Calculations on C₂H₈Cl₂MnN₄O₂ [Iba2] with r2SCAN+rVV10 (remark: without LO-TO splitting) yield a highest zone-center phonon frequency of 3630 cm⁻¹.